First-principles data

Compound & Symmetry & System & Functional & Remark & Result \\
\hline
bare W(110) & - & MoCl5 adsorbed on a full inhibitor layer of 1-hexyne (bound by BuCCH → C6H9* + ½ H2; 5.4 per nm²), less one molecule per cell,, 1.48 nm² cell & rev-vdW-DF2//r²SCAN+rVV10 & not checked against measurements; the adsorbed precursor is ionized, so this holds only at about one per cell & molecular adsorption energy (negative if bound) -1.00 eV \\
ZnInGaO$_4$ (IGZO) & R3m & niobium substitutional on zinc & r²SCAN & the spin is unsure & unpaired electrons (charge +3) 0.0; unpaired electrons (charge +2) 1 \\